DFT results

HSE06 on r2SCAN geometries run on amorphous In-Ga-O with In:Ga = 1:2, Ga atom (bonded to 4 O; 3.75 Å from the defect) at interstitial H (charge +1; as a hydroxyl; nearest metals Ga at 2.5 Å, In at 2.6 Å, Ga at 2.7 Å, Ga at 2.8 Å and In at 3.2 Å) (remark: such values missed their lab check; a learned potential made the glass) finished: ⁷¹Ga QCC (C_Q) = 12.7 MHz
HSE06 + one-dimensional multiphonon theory run on MgO (magnesium monoxide), Ag-for-Mg substitution (AgMg), μ_tot(q = 0) = 1 μB, μ_tot(q = -1) = 0 μB (remark: from an extrapolated curve; other routes probably dominate; depends on where the coupling is taken; such values missed their lab check badly, and real capture can be far faster) finished: hole trapping cross-section at 300 K, direct multiphonon mechanism, trap charge -1 before capture = 1.6e-21 cm², hole trapping cross-section at 150 K, direct multiphonon mechanism, trap charge -1 before capture = 1.7e-21 cm², hole trapping cross-section at 450 K, direct multiphonon mechanism, trap charge -1 before capture = 3e-21 cm², C_p (300 K, direct multiphonon capture, defect charge q = -1 before capture) = 1.3e-14 cm³/s, apparent activation energy E_σ for hole capture at charge -1, from the cross-section near 300 K = 0.02 eV